crystal & space group & case & functional & zero phonon line (hole capture at charge -1) [eV] & relaxation energy (hole capture at charge -1) [eV] & mean phonon energy (hole capture at charge -1) [meV] & lower bound on the Huang Rhys factor (hole capture at charge -1) & classical barrier to nonradiative capture (hole capture at charge -1) [eV] & emission peak if radiative (hole capture at charge -1) [eV] \\
\hline
Ba4Sn3O10 & I4/mmm, no. 139 & point defect N_O, multiplicity 4, Wyckoff letter c, fractional position 0, 0.5, 0 & r²SCAN with HSE06 band edges & 2.31 & 0.86 & 47 & 18.3 & 0.60 & 1.44 \\